DFT results

Within PET-OMat-S (machine-learned potential), Rh<sub>4</sub>CuCoO<sub>8</sub> in No. 216 (uniaxial [001] strain of -1.5%) is found to have an E<sub>strained</sub> − E<sub>unstrained</sub> of 0.896 meV atom⁻¹ and a uniaxial tensile stress (negative in compression) of -1.638 GPa.
Within DFT-PBE, Au<sub>2</sub>PTe<sub>3</sub>I<sub>2</sub> in No. 6 (+2% biaxial (001) strain at constant perpendicular cell length) is found to have a density of states N(E) averaged over approximately E<sub>F</sub> ± 0.2 eV of 0.359 states/eV per atom, an E<sub>strained</sub> − E<sub>unstrained</sub> of 6.509 meV atom⁻¹ and an average in-plane stress (tensile positive) of 1.631 GPa.
Within WC, SnNbSr<sub>2</sub>O<sub>6</sub> in No. 87 is found to have a density of states N(E) averaged over approximately E<sub>F</sub> ± 0.2 eV of 0.186 states/eV per atom.
Within rVV10, RuPBr in No. 187 (pressure: 0.5 GPa) is found to have a density of states N(E) averaged over approximately E<sub>F</sub> ± 0.2 eV of 0.613 states/eV per atom, a spin polarization near the Fermi level of 8.84 % and a largest local magnetic moment (spin contribution) of 2.791 μB.
Within CHGNet 0.3.0 (machine-learned potential), magnetite (ferrosoferric oxide) in No. 227 (uniaxial [111] strain of +2.4%) (remark: not the ground state) is found to have an E<sub>strained</sub> − E<sub>unstrained</sub> of -2.973 meV atom⁻¹ and a uniaxial tensile stress (negative in compression) of 1.404 GPa.
Within DFT (LDA), iron monosilicide in No. 198 (at the lattice parameters of RuSi) is found to have a net spin moment of 0.45 μ_B/atom. Experiment gives unstrained FeSi (phase not stated) a saturation moment per atom of 0.1 μB (5 K, disordered alloy, per Fe atom, magnetisation measurements).
cubic CsO<sub>4</sub>Cl was studied in DFT-PBE, where its cell parameter a equals 8.082 Å, its mass per unit volume equals 2.923 g cm⁻³, its ⟨d<sub>NN</sub>⟩ equals 1.791 Å, its shortest Cl–neighbor distance in the first coordination shell equals 1.467 Å and its maximum first-shell Cl–neighbour separation r<sub>max</sub> equals 1.467 Å. As measured, CsO4Cl (F-43m) has a = 7.97 Å (cubic KClO4 type, form stable above about 220 C). As measured, CsO4Cl (orthorhombic, Pnma) has a density of 3.327 g/cm³ (277 K).
NiCoRuSi<sub>6</sub> in No. 156 (pressure: 4.5 GPa) was studied in DFT-PBEsol, where its V/N equals 13.1 Å³ per atom.
ordered Mg<sub>0.5</sub>Zn<sub>0.5</sub>O in No. 123 (biaxial ε<sub>∥</sub> = +3%, (001) plane) was studied in vdW-DF-cx, where its E<sub>strained</sub> − E<sub>unstrained</sub> equals 15.32 meV atom⁻¹ and its average in-plane stress (tensile positive) equals 7.916 GPa.
SnCd<sub>3</sub>Se<sub>2</sub>Te<sub>2</sub> in No. 47 (at the lattice parameters of Pb<sub>3</sub>SnSe<sub>2</sub>Te<sub>2</sub>) was studied in DFT-PBEsol, where its density of states N(E) averaged over approximately E<sub>F</sub> ± 0.2 eV equals 0.198 states/eV per atom.
Sc<sub>2</sub>Ge<sub>2</sub>Te<sub>5</sub> in No. 164 (biaxial ε<sub>∥</sub> = -1.6%, (10-10) plane) was studied in rev-vdW-DF2, where its V/N equals 27.9 Å³ per atom.
Pt<sub>3</sub>S<sub>2</sub>Se<sub>4</sub> in No. 164 (uniaxial [11-20] strain of +1.5%) was studied in PBE+D3(BJ), where its V/N equals 19.0 Å³ per atom.
Within SevenNet-l3i5 (machine-learned potential), CdZnSSe in Cm is found to have a V/N of 25.0 Å³ per atom.
Ti2TaAlC2 in P63/mmc (-3.6% biaxial strain in the (0001) plane, other dimensions held) was studied in DFT-PBEsol, where its density of states N(E) averaged over approximately E<sub>F</sub> ± 0.4 eV equals 0.338 states/eV per atom, its E<sub>strained</sub> − E<sub>unstrained</sub> equals 51.99 meV atom⁻¹ and its average in-plane stress (tensile positive) equals -19.73 GPa.
Pb<sub>2</sub>SnS<sub>3</sub> in No. 71 was studied in PET-MAD-S 1.6 (machine-learned potential), where its V/N equals 26.1 Å³ per atom.
Within DFT-PBE, chalcopyrite-type LiPN<sub>2</sub> (biaxial ε<sub>∥</sub> = -1.5%, (001) plane) is found to have a strain perpendicular to the (001) plane of 1.651 %.
Within PBE+U, CrNaCsO<sub>3</sub> in No. 63 is found to have a calculated band gap on the k-point mesh, which may exceed the true gap (0 if below 0.1 eV) of 0.90 eV.
Within r2SCAN+rVV10, SnMoTe4 in P21/m is found to have a density of states N(E) averaged over approximately E<sub>F</sub> ± 0.4 eV of 0.556 states/eV per atom.
ordered LiTa<sub>0.5</sub>Nb<sub>0.5</sub>Se<sub>3</sub> in No. 148 was studied in DFT-PBE (remark: doubtful: it includes the strain energy of another functional's geometry), where its ΔH<sub>f</sub> equals -0.74 eV/atom.
Zn<sub>2</sub>ScAu in No. 225 was studied in DFT-PBEsol, where its density of states N(E) averaged over approximately E<sub>F</sub> ± 0.2 eV equals 0.326 states/eV per atom and its mean Fermi speed equals 6.503 10⁵ m/s.
Within DFT (LDA), zinc-blende HgSe in F-43m (-0.75% biaxial strain in the (001) plane) is found to have a wavenumber of the lowest-lying optical phonon at the Brillouin zone centre (negative if imaginary) of 132.0 1/cm.
Within DFT-PBE, Ge<sub>2</sub>BiSbTeSe<sub>4</sub> in No. 8 (biaxial ε<sub>∥</sub> = -2.4%, (100) plane) is found to have a V/N of 28.6 Å³ per atom.
LuVHg in Fmm2 was studied in DFT-r2SCAN (remark: doubtful: the gap is so narrow that the bands may be inverted), where its directional harmonic mean hole mass ⟨1/m<sub>h</sub>*⟩⁻¹ equals 2.966 m0.
ordered ZrGe<sub>0.5</sub>Si<sub>0.5</sub>O<sub>4</sub> in No. 160 (pressure: 3 GPa) was studied in DFT-PBE, where its cell parameter a equals 5.891 Å, its cell parameter along the c axis equals 28.98 Å, its mass per unit volume equals 2.352 g cm⁻³, its ⟨d<sub>NN</sub>⟩ equals 1.719 Å, its shortest Si–neighbor distance in the first coordination shell equals 1.622 Å and its maximum first-shell Si–neighbour separation r<sub>max</sub> equals 1.628 Å.